Calculated properties

| Compound | Case | Method | E(+1/-1) - E_VBM [eV] | E_CBM - E(+1/-1) [eV] | E(-1/-3) - E_VBM [eV] | E_CBM - E(-1/-3) [eV] |
|---|---|---|---|---|---|---|
| stibioclaudetite (AsO3Sb) | Se substitutional on As (Se_As) | HSE06 | 2.69 | 1.81 | 3.53 | 0.97 |